Relaxed structures from a DFT study of the reaction Al(CH3)2Cl* → Al(CH3)Cl* + CH3* on Al-terminated RuAl(100) precovered with 2.5 (EtCp) per nm²

They can include metastable forms and reference structures, such as a clean host or a free molecule. Learned potentials proposed many of the starting structures, and made any amorphous part.

A slab (Al72C28H36Ru54), relaxed in rev-vdW-DF2 with the first 72 atoms held:
190
Lattice="12.6974 0 0 0 12.6974 0 0 0 30" pbc="T T F"
Al 0 0 6
Al 4.233 0 6
Al 8.465 0 6
Al 2.116 2.116 6
Al 6.349 2.116 6
Al 10.581 2.116 6
Al 0 4.233 6
Al 4.233 4.233 6
Al 8.465 4.233 6
Al 2.116 6.349 6
Al 6.349 6.349 6
Al 10.581 6.349 6
Al 0 8.465 6
Al 4.233 8.465 6
Al 8.465 8.465 6
Al 2.116 10.581 6
Al 6.349 10.581 6
Al 10.581 10.581 6
Ru 2.116 0 7.496
Ru 6.349 0 7.496
Ru 10.581 0 7.496
Ru 0 2.116 7.496
Ru 4.233 2.116 7.496
Ru 8.465 2.116 7.496
Ru 2.116 4.233 7.496
Ru 6.349 4.233 7.496
Ru 10.581 4.233 7.496
Ru 0 6.349 7.496
Ru 4.233 6.349 7.496
Ru 8.465 6.349 7.496
Ru 2.116 8.465 7.496
Ru 6.349 8.465 7.496
Ru 10.581 8.465 7.496
Ru 0 10.581 7.496
Ru 4.233 10.581 7.496
Ru 8.465 10.581 7.496
Al 0 0 8.993
Al 4.233 0 8.993
Al 8.465 0 8.993
Al 2.116 2.116 8.993
Al 6.349 2.116 8.993
Al 10.581 2.116 8.993
Al 0 4.233 8.993
Al 4.233 4.233 8.993
Al 8.465 4.233 8.993
Al 2.116 6.349 8.993
Al 6.349 6.349 8.993
Al 10.581 6.349 8.993
Al 0 8.465 8.993
Al 4.233 8.465 8.993
Al 8.465 8.465 8.993
Al 2.116 10.581 8.993
Al 6.349 10.581 8.993
Al 10.581 10.581 8.993
Ru 2.116 0 10.489
Ru 6.349 0 10.489
Ru 10.581 0 10.489
Ru 0 2.116 10.489
Ru 4.233 2.116 10.489
Ru 8.465 2.116 10.489
Ru 2.116 4.233 10.489
Ru 6.349 4.233 10.489
Ru 10.581 4.233 10.489
Ru 0 6.349 10.489
Ru 4.233 6.349 10.489
Ru 8.465 6.349 10.489
Ru 2.116 8.465 10.489
Ru 6.349 8.465 10.489
Ru 10.581 8.465 10.489
Ru 0 10.581 10.489
Ru 4.233 10.581 10.489
Ru 8.465 10.581 10.489
Al 0.001 0.021 11.956
Al 8.457 0.008 11.955
Al 2.115 2.13 11.975
Al 6.35 2.127 11.973
Al 10.594 2.117 11.951
Al 0.02 4.228 11.977
Al 4.236 4.246 11.989
Al 8.443 4.233 11.97
Al 2.123 6.341 11.989
Al 6.341 6.316 11.971
Al 10.594 6.367 11.964
Al 12.695 8.438 11.977
Al 4.198 8.457 11.97
Al 8.485 8.47 11.967
Al 2.135 10.576 11.972
Al 6.341 10.601 11.976
Al 10.566 10.569 11.965
Al 4.234 12.687 11.958
Ru 6.343 8.459 13.396
Ru -0.001 10.586 13.401
Ru 2.085 0.005 13.493
Ru 10.601 -0.001 13.469
Ru 4.216 2.114 13.493
Ru 8.471 2.143 13.523
Ru 10.569 4.247 13.453
Ru 8.463 6.366 13.479
Ru 12.689 6.353 13.544
Ru 10.559 8.465 13.55
Ru 4.207 10.55 13.53
Ru 8.479 10.571 13.497
Ru 6.349 12.671 13.535
Ru 0.047 2.083 13.563
Ru 2.115 4.195 13.593
Ru 6.378 4.269 13.61
Ru 4.263 6.369 13.556
Ru 2.108 8.49 13.562
Al 10.61 2.13 14.729
Al 4.206 12.664 14.726
Al 8.496 12.683 14.734
Al 6.342 2.109 14.752
Al 4.24 4.228 14.828
Al 12.643 4.215 14.802
Al 2.126 6.352 14.777
Al 8.54 4.273 14.936
Al 10.552 6.326 14.856
Al 4.272 8.482 14.916
Al 12.664 8.52 14.861
Al 6.361 10.513 14.936
Al 10.619 10.605 14.927
Al 2.147 2.074 15.044
Al 6.406 6.435 14.963
Al 8.43 8.502 14.96
Al 2.031 10.62 14.981
Al 12.673 12.649 14.979
C 7.539 8.541 16.812
C 6.459 9.678 16.822
C 12.633 11.781 16.836
C 6.71 7.246 16.941
C 1.154 10.82 16.933
C 11.393 10.838 16.866
H 2.404 0.575 17.025
C 2.48 1.665 17.125
H 8.942 1.703 17.196
H 4.733 1.924 17.159
C 9.005 4.528 17.175
C 9.671 5.817 17.159
H 9.182 6.788 17.178
C 5.172 8.985 17.171
C 11.046 5.593 17.311
H 2.351 8.312 17.329
C 0.598 9.511 17.324
C 11.918 9.525 17.259
C 10.018 3.543 17.447
H 11.813 6.363 17.388
C 5.382 7.625 17.363
C 3.753 2.279 17.475
C 11.26 4.191 17.457
H 7.956 4.4 17.465
H 7.145 6.414 17.509
H 4.293 9.519 17.547
H 6.694 10.487 17.537
H 10.547 11.193 17.478
H 10.655 1.492 17.614
H 12.224 3.721 17.633
H 4.633 5.644 17.574
H 11.286 8.681 17.553
H 1.969 11.171 17.587
H 8.227 8.659 17.673
H 12.618 12.482 17.69
C 9.761 2.111 17.817
C 1.492 2.365 17.929
H 0.9 7.447 17.854
C 1.426 8.417 17.919
H 0.45 2.056 17.989
H 3.441 6.877 17.979
C 4.508 6.63 18.052
C 3.51 3.33 18.338
C 2.102 3.403 18.62
H 4.267 3.972 18.782
H 0.927 5.186 18.927
C 9.372 1.956 19.298
C 1.771 8.709 19.388
H 9.185 0.899 19.54
H 8.459 2.527 19.522
C 1.458 4.419 19.524
C 4.921 6.543 19.534
H 2.36 9.633 19.482
H 5.969 6.222 19.633
H 2.353 7.887 19.828
H 10.171 2.325 19.955
H 12.35 3.299 20.032
H 4.825 7.524 20.021
H 0.852 8.834 19.98
H 2.249 4.963 20.065
H 4.292 5.827 20.081
C 0.481 3.816 20.538
H 0.992 3.082 21.179
H 0.043 4.595 21.179
